[HSE06] Sr2NdTaO6 [P21/c]: BTE-calculated a-axis lattice thermal conductivity κL at T = 300 K at the HSE06 level = 2.30 W m⁻¹ K⁻¹, HSE06 phonon thermal conductivity in the b direction at 300 K from Boltzmann transport theory = 2.19 W m⁻¹ K⁻¹, HSE06 lattice thermal conductivity κ_lat in the c direction at 300 K from the phonon Boltzmann equation = 2.12 W m⁻¹ K⁻¹, cutoff MFP giving half of the total lattice thermal conductivity at 300 K by the BTE with the HSE06 hybrid functional = 17.0 nm, HSE06-BTE average κ_lat at 300 K with no isotope scattering = 2.27 W m⁻¹ K⁻¹, 4-phonon scattering normalised by total scattering for heat-transporting modes at 300 K (phonon Boltzmann equation, HSE06 hybrid DFT) = 14.7 %
[HSE06] Ba2HfO4 [I4/mmm]: BTE-calculated a-axis lattice thermal conductivity κL at T = 300 K at the HSE06 level = 4.20 W m⁻¹ K⁻¹, HSE06 phonon thermal conductivity in the b direction at 300 K from Boltzmann transport theory = 4.20 W m⁻¹ K⁻¹, HSE06 lattice thermal conductivity κ_lat in the c direction at 300 K from the phonon Boltzmann equation = 3.13 W m⁻¹ K⁻¹, cutoff MFP giving half of the total lattice thermal conductivity at 300 K by the BTE with the HSE06 hybrid functional = 18.1 nm, HSE06-BTE average κ_lat at 300 K with no isotope scattering = 3.85 W m⁻¹ K⁻¹, 4-phonon scattering normalised by total scattering for heat-transporting modes at 300 K (phonon Boltzmann equation, HSE06 hybrid DFT) = 17.7 %